Within r2SCAN shifted to the HSE06 gap, CaPtF₅ (C2/c, #15) is found to have a refractive index n (λ → ∞) of 1.75, an ε_inf of 3.06, a n at 589 nm of 1.91, a long-wavelength birefringence of 0.487, a birefringence Δn at 589 nm of 0.842 and an E_onset (direct absorption, α = 1/μm) of 3.05 eV.

Within r2SCAN+U shifted to the HSE06 gap, SrFe₃O(PO₄)₃ (P2₁/m, #11) is found to have a refractive index n (λ → ∞) of 1.81, an ε_inf of 3.28, a n at 589 nm of 1.87, a long-wavelength birefringence of 0.035, a birefringence Δn at 589 nm of 0.046 and an Abbe number of 19.

Within r2SCAN shifted to the HSE06 gap, Na2HgPdF6 (P1) is found to have a refractive index n (λ → ∞) of 1.60, an ε_inf of 2.55, a n at 589 nm of 1.62, a long-wavelength birefringence of 0.088, a birefringence Δn at 589 nm of 0.093 and an Abbe number of 34.

Within r2SCAN shifted to the HSE06 gap, gold(III) phosphate (I4̄, #82) is found to have a refractive index n (λ → ∞) of 2.06, an ε_inf of 4.25, a n at 589 nm of 2.16, a long-wavelength birefringence of 0.404, a birefringence Δn at 589 nm of 0.475 and an Abbe number of 14.

Within r2SCAN shifted to the HSE06 gap, AgPdSbO₄ (Imma, #74) is found to have a refractive index n (λ → ∞) of 2.23, an ε_inf of 4.96, a n at 589 nm of 2.39, a long-wavelength birefringence of 0.089, a birefringence Δn at 589 nm of 0.065 and an E_onset (direct absorption, α = 1/μm) of 2.49 eV.

Ca5PbSe6 (C2/m) was studied in r2SCAN+rVV10 shifted to the HSE06 gap, where its refractive index n (λ → ∞) equals 2.42, its ε_inf equals 5.84, its n at 589 nm equals 2.56, its long-wavelength birefringence equals 0.004, its birefringence Δn at 589 nm equals 0.006 and its Abbe number equals 13.

Sn₂(SO₄)₃ (P1̄, #2) was studied in r2SCAN shifted to the HSE06 gap, where its refractive index n (λ → ∞) equals 1.72, its ε_inf equals 2.97, its n at 589 nm equals 1.75, its long-wavelength birefringence equals 0.031, its birefringence Δn at 589 nm equals 0.035 and its Abbe number equals 41.

C7H14ClN10NdO6 (P-1) was studied in r2SCAN+rVV10 shifted to the HSE06 gap, where its refractive index n (λ → ∞) equals 1.69, its ε_inf equals 2.87, its n at 589 nm equals 1.72, its long-wavelength birefringence equals 0.200, its birefringence Δn at 589 nm equals 0.215 and its Abbe number equals 43.

Within r2SCAN shifted to the HSE06 gap, ordered Hf₀.₅Zr₀.₅O₂ (I4₁md, #109) is found to have a refractive index n (λ → ∞) of 2.13, an ε_inf of 4.54, a n at 589 nm of 2.17, a long-wavelength birefringence of 0.096, a birefringence Δn at 589 nm of 0.103 and an Abbe number of 45.

Within r2SCAN+rVV10 shifted to the HSE06 gap, RbCdPuBr₆ (P3̄1c, #163) is found to have a refractive index n (λ → ∞) of 1.71, an ε_inf of 2.93, a n at 589 nm of 1.74, a long-wavelength birefringence of 0.026, a birefringence Δn at 589 nm of 0.030 and an Abbe number of 40.

Ca₄PS₂Cl (I4/mmm, #139) was studied in r2SCAN shifted to the HSE06 gap, where its refractive index n (λ → ∞) equals 2.24, its ε_inf equals 5.03, its n at 589 nm equals 2.42, its long-wavelength birefringence equals 0.022, its birefringence Δn at 589 nm equals 0.071 and its E_onset (direct absorption, α = 1/μm) equals 2.41 eV.

Within r2SCAN+rVV10 shifted to the HSE06 gap, Rb₃PmTb₂Se₆ (C2/m, #12) is found to have a refractive index n (λ → ∞) of 2.27, an ε_inf of 5.17, a n at 589 nm of 2.42, a long-wavelength birefringence of 0.114, a birefringence Δn at 589 nm of 0.159 and an Abbe number of 11.